BEEF-vdW run on Pu₄BiSb₃ (space group Pm-3m) finished: formation enthalpy = -0.68 eV/atom
hybrid DFT (HSE06) run on Ti₄Pd₄Zn (space group I4/mmm), neutral Zn-on-Ti antisite defect, 27-site supercell finished: mean density of states in a window of roughly ±0.4 eV centred on E_F = 0.564 states/eV per atom
DFT-PBEsol run on MnFeB₂ (space group I4₁md) finished: ρ = 6.902 g/cm³, average nearest-neighbor distance = 1.962 angstrom, average distance between Mn and its 7 nearest neighbours = 2.144 angstrom, average distance between Fe and its 7 nearest neighbours = 2.148 angstrom
r2SCAN+D3(BJ) run on Pt3Se4Te2 (space group Cm) finished: lattice parameter a = 12.27 angstrom, cell length b = 3.849 angstrom, lattice constant c = 8.410 angstrom, ρ = 9.704 g/cm³, average nearest-neighbor distance = 2.560 angstrom, β (conventional cell) = 94.87 deg
hybrid DFT (HSE06) run on Cs2SrZn2Se4 (space group C2/m) finished: lattice parameter a = 16.59 angstrom, cell length b = 4.293 angstrom, lattice constant c = 8.541 angstrom, ρ = 4.644 g/cm³, average nearest-neighbor distance = 2.783 angstrom, β (conventional cell) = 109.9 deg
HISS run on TaMoNiAl (space group F-43m), (110) surface, 8.7 Å film finished: mean density of states in a window of roughly ±0.2 eV centred on E_F = 0.324 states/eV per atom
hybrid DFT (HSE06) run on Cs₃Ag₃As₂ (space group R-3m) finished: formation enthalpy = -0.42 eV/atom
SOGGA run on ZrTi₂Sn₂S₁₀ (space group C2/m), two-dimensional (2D) nanosheet, 1-layer slab finished: calculated E_g = 0.58 eV
DFT (LDA) run on CaRhN (space group P4₂/mmc), neutral C interstitial, 24-site supercell finished: mean density of states in a window of roughly ±0.4 eV centred on E_F = 0.422 states/eV per atom
OFR2 run on Zn₇S₄Se₃ (space group Cm), Al replacing Zn (site 4 of 7), 1 of 14 replaced (remark: doubtful: it includes the strain energy of another functional's geometry) finished: energy of substitution = 1.23 eV
DFT-PBEsol run on Ir8Pt (space group I4/mmm), (101) surface, 6.9 Å film finished: surface formation energy = 3.20 J m⁻²
DFT (r2SCAN) run on MgLaPt (space group P4/nmm), Cd replacing Mg, 1 of 8 replaced finished: mean density of states in a window of roughly ±0.4 eV centred on E_F = 0.625 states/eV per atom
hybrid DFT (HSE06) run on ordered PbS₀.₇₅Te₀.₂₅ (space group Fmmm) finished: ρ = 7.660 g/cm³, average nearest-neighbor distance = 3.002 angstrom, lattice parameter a = 8.617 angstrom, cell length b = 12.21 angstrom, lattice constant c = 17.35 angstrom, average distance between S and its 6 nearest neighbours = 3.030 angstrom
DFT (r2SCAN) run on Sr₄SnP(101) slab (space group P4/mmm), 17.4 Å thick finished: mean density of states in a window of roughly ±0.2 eV centred on E_F = 0.466 states/eV per atom
hybrid DFT (HSE06) run on BaNi₂Al₉ (space group P6/mmm), Sn replacing Al (2-fold site), 1 of 18 replaced finished: mean density of states in a window of roughly ±0.4 eV centred on E_F = 0.322 states/eV per atom
hybrid DFT (HSE06) run on Pt₃Pd₃Ge₂Si (space group P3), neutral vacant Pt site, supercell size: 27 atoms, reference: pure elements (remark: doubtful: it includes the strain energy of another functional's geometry) finished: E_form = 1.47 eV